DFT results

compound	symmetry	case	method	remark	result
Si(001)-2x1 with a chemisorbed H layer	-	band of the bend of SiH bonded to two Si and Sn (mixed with the bend of SiH bonded to three Si; the higher in wavenumber of 2 such; one mode per cell) at the reacting site before the step H* + H* → H2(g) (at neighbouring atoms of two dimers in one row (Si-H and Sn-H)), slab model with a cell area of 2.4 nm²	r2SCAN+rVV10	-	vibrational frequency in the harmonic approximation 625 cm^-1; harmonic freq. (deuterated, H → D) 464 cm^-1
fluorinated rutile SnO2(110) (9.3 F/nm²)	-	top Sn atom (originally bonded to 5 O and 1 F) carrying 4 SCH3 (the surface has 4 F fewer), in-plane supercell area: 1.29 nm2	r2SCAN+rVV10	a state may be metastable; sensitive to the slab's thickness	Bader charge of the Sn atom 1.75 e; total Bader charge of the ligands -1.18 e; Sn atom outward displacement 2.56 Å; shortest Sn–surface bond length 2.15 Å; number of remaining Sn–surface bonds 1
bare GaN(0001)-2×2 surface with Ga adatoms	-	neutral Y atom on Ga's site, 1.05 nm² simulation cell	r2SCAN+rVV10	includes a rearrangement of the surface; the dopant has lost some of that site's bonds	mean length of the Y atom's bonds to the host (in an adatom's place) 2.83 Å
CuAu-ordered Ga0.5Al0.5As	P-4m2	K on the Al site, ordered alloy	DD-RSH-CAM	a charge may not be stable	ε(+1/0) − E_v 0.49 eV; E_c − ε(+1/0) 1.52 eV; ε(0/−1) − E_v 0.69 eV; E_c − ε(0/−1) 1.33 eV
zinc-blende Si0.5Ge0.5	F-43m	complex formed by B on the Si site and a F interstitial defect, an ordered alloy, charge -1, spin 1/2, about C3v symmetry, nucleus: Ge with 4 Si at 2.39 to 2.40 Å, 3.32 Å from the atom with the most spin, mean of 3 alike	DD-PBE0 on HSE06 geometries	this charge is never the stable one; probably depends on the cell's size	N↑ − N↓ in the atom's Voronoi cell 0.017 electrons
amorphous SiO2 surface with 4.1 fluorine atoms per square nanometer	-	etch step (*O)SiF3 + ClF3(g) → *OClF2 + SiF4(g) (ClF3 breaking the last Si-O back bond; once the site has reacted with 1 HF), Si center with bond distances of 1.56, 1.57 and 1.57 Å to F and 1.61 Å to O before reaction, 1.61 Å bond cleaved, 1.45 nm² simulation cell	HSE06-D3(BJ)//r2SCAN+rVV10	one edge is a state of the slab's back; one patch of a glass that a learned potential made; one site of one small amorphous model; the surface is metastable, as it has a lower form	lowest unoccupied eigenvalue of the reacted slab, referenced to the vacuum level, with no gas-phase products present -4.96 eV
subsurface interstitial N under the stepped Mo(321) surface	-	the most weakly bound atom of an adsorbed layer of 5.4 N atoms/nm² (3 per cell), with the others left on the surface, most stable site 2.15 to 4.3 Å deep	rev-vdW-DF2	a whole plane shifted sideways, so it may depend on the slab's size	maximum host displacement Δr_max due to all N atoms in the cell 0.86 Å; energy needed to deform the host lattice to accommodate all N atoms in the cell 2.65 eV
molybdenite (molybdenum disulfide)	P63/mmc	complex formed by Se on the S site and a H interstitial defect, 2H polytype, at the measured lattice, charge +1, atom: S with 1 H at 1.37 Å and 3 Mo at 2.37 Å, 1.4 Å from the defect	r2SCAN ΔSCF	such values missed their lab check, which had only other elements	S 2p core-level shift relative to the perfect crystal 2.15 eV; initial-state contribution to the S 2p core-level shift relative to the perfect crystal 1.87 eV; final-state relaxation contribution to the S 2p BE shift from the perfect-lattice value 0.28 eV